Task: estimate the DFT-PBE result for a (010)-oriented O5Ta2 surface in Pmmn (film 6.5 angstroms in thickness) (remark: doubtful: it includes the strain energy of another functional's geometry).
Answer: surface energy γ 0.56 J m-2

Task: estimate the DFT-PBEsol result for the (11-20) surface of YScAlN3 in P3m1 (6.4 Å film).
Answer: surface energy γ 2.05 J m-2

Task: estimate the DFT-PBE result for a (11-20)-oriented ordered FeSe0.5Te0.5 surface in P-6m2 (film 8.0 angstroms in thickness).
Answer: surface energy γ 0.48 J m-2

Q: What does PET-OMAD-S (machine-learned potential) give for a (0001)-oriented Au2Ga2In surface in P63/mmc (film 6.6 angstroms in thickness)?
A: The surface energy γ is 0.71 J m-2.

Q: What does SevenNet-l3i5 (machine-learned potential) give for a (11-20)-oriented Al6LaY surface in P-6m2 (film 6.4 angstroms in thickness)?
A: The surface energy γ is 0.87 J m-2.

Task: estimate the DFT-PBEsol result for a (010)-oriented InN5Sc3Y surface in Imm2 (film 9.2 angstroms in thickness).
Answer: surface energy γ 1.12 J m-2

Task: estimate the MACE-MPA-0 (machine-learned potential) result for the (110) surface of PaSO in F-43m (6.3 Å film).
Answer: surface energy γ 0.03 J m-2

Q: What does PET-OMat-S (machine-learned potential) give for a (10-10)-oriented Co2NiSi6 surface in P-3m1 (film 13.1 angstroms in thickness)?
A: The surface energy γ is 1.73 J m-2.

Q: What does SevenNet-0 (machine-learned potential) give for a (001)-oriented CoIr2 surface in C2/c (film 4.3 angstroms in thickness)?
A: The surface energy γ is 1.48 J m-2.

Q: What does optB88-vdW give for a (010)-oriented NiPtSi2 surface in Pmc21 (film 11.7 angstroms in thickness) (remark: doubtful: it includes the strain energy of another functional's geometry)?
A: The surface energy γ is 2.19 J m-2.

Q: What does vdW-DF2 give for a (001)-oriented rock-salt CHf surface in Fm-3m (film 4.6 angstroms in thickness) (remark: doubtful: it includes the strain energy of another functional's geometry)?
A: The surface energy γ is 1.62 J m-2.
As measured, CHf (phase not stated) has a mean surface energy of 1.825 J/m² (1773 K, multiphase equilibrium).

Task: estimate the PET-MAD-S 1.6 (machine-learned potential) result for a (001)-oriented HfPdSi surface in Pnma (film 11.4 angstroms in thickness).
Answer: surface energy γ 2.54 J m-2

Q: What does PBE+D3(BJ) give for a (11-20)-oriented Ga2InPSb2 surface in P3m1 (film 4.3 angstroms in thickness) (remark: doubtful: it includes the strain energy of another functional's geometry)?
A: The surface energy γ is 0.50 J m-2.

Q: What does CHGNet 0.3.0+D3(BJ) (machine-learned potential) give for the (001) surface of NaZnF3 in Pnma (10.8 Å film)?
A: The surface energy γ is 0.64 J m-2.

Q: What does MACE-MPA-0 (machine-learned potential) give for a (110)-oriented GdN2Y surface in P4/mmm (film 7.3 angstroms in thickness)?
A: The surface energy γ is 1.08 J m-2.

Task: estimate the PET-OMAD-S (machine-learned potential) result for the (110) surface plane of osbornite (NTi) (film 7.5 angstroms in thickness).
Answer: surface energy γ 3.04 J m-2

Q: What does AM05 give for the (001) surface of C54 TiSi2 in Fddd (6.4 Å film) (remark: doubtful: it includes the strain energy of another functional's geometry)?
A: The surface energy γ is 2.23 J m-2.

Q: What does DFT-PBEsol give for a (10-10)-oriented hcp Ru surface in P63/mmc (film 7.1 angstroms in thickness) (remark: doubtful: it includes the strain energy of another functional's geometry)?
A: The surface energy γ is 3.49 J m-2.

Task: estimate the DFT-r2SCAN result for a (11-20)-oriented CdNiSe2 surface in R3m (film 6.1 angstroms in thickness) (remark: doubtful: it includes the strain energy of another functional's geometry).
Answer: surface energy γ 0.41 J m-2

Q: What does WC give for a (0001)-oriented alpha-quartz GeO2 surface (film 5.6 angstroms in thickness)?
A: The surface energy γ is 1.69 J m-2.

Q: What does MACE-MPA-0 (machine-learned potential) give for the (110) surface of LiGaO2 in P4/mmm (4.2 Å film)?
A: The surface energy γ is 0.24 J m-2.

Task: estimate the DFT-PBE result for the (001) surface of FeTi2S4 in C2/m (10.0 Å film) (remark: doubtful).
Answer: surface energy γ 1.52 J m-2

Task: estimate the DFT-r2SCAN result for a (11-20)-oriented ordered In0.5Ga0.5N surface in R-3m (film 9.4 angstroms in thickness).
Answer: surface energy γ 1.59 J m-2

Q: What does MACE-MPA-0 (machine-learned potential) give for a (100)-oriented BiO8Si2Ta surface in I-4m2 (film 6.9 angstroms in thickness)?
A: The surface energy γ is 0.50 J m-2.

Q: What does PET-OMAD-S (machine-learned potential) give for the (110) surface of CsKSnCl6 in F-43m (7.4 Å film)?
A: The surface energy γ is 0.06 J m-2.

Task: estimate the PET-MAD-S 1.6 (machine-learned potential) result for the (11-20) surface of InBP2 in R3m (5.4 Å film).
Answer: surface energy γ 0.32 J m-2

Task: estimate the DFT-PBE result for a (10-10)-oriented NRe2 surface in P63/mmc (film 7.4 angstroms in thickness).
Answer: surface energy γ 1.97 J m-2

Task: estimate the DFT-PBEsol result for a (100)-oriented Ag3Cl4Li surface in C2/m (film 19.1 angstroms in thickness) (remark: doubtful: it includes the strain energy of another functional's geometry).
Answer: surface energy γ 0.21 J m-2

Task: estimate the PBE+U result for a (001)-oriented rutile CoF2 surface (film 8.0 angstroms in thickness) (remark: doubtful: it includes the strain energy of another functional's geometry).
Answer: surface energy γ 0.97 J m-2

Q: What does PET-OMat-S (machine-learned potential) give for a (100)-oriented AlMoW surface in I4mm (film 4.8 angstroms in thickness)?
A: The surface energy γ is 2.79 J m-2.

Q: What does DFT-PBE give for a (0001)-oriented Co2Fe3 surface in R-3m (film 12.3 angstroms in thickness)?
A: The surface energy γ is 2.56 J m-2.

Task: estimate the DFT-PBE result for the (110) surface of chalcopyrite AgInSe2 in I-42d (8.8 Å film).
Answer: surface energy γ 0.27 J m-2